{"compound": "Mo(110) with a (2×1) overlayer of 0.5 ML O in threefold hollow sites", "system": "reaction BuSH → SBu* + H* (by S-H scission, with the H going to the surface's O; BuSH = butanethiol), simulation cell cross-section 1.12 nm²", "method": "r²SCAN+rVV10", "Bader charge of the reacting Mo atom at the transition state [e]": 0.73, "Bader charge of the reacting O atom at the transition state [e]": -1.14, "Bader charge of the reacting S atom at the transition state [e]": -0.41, "Bader charge of the reacting H atom at the transition state [e]": 0.36}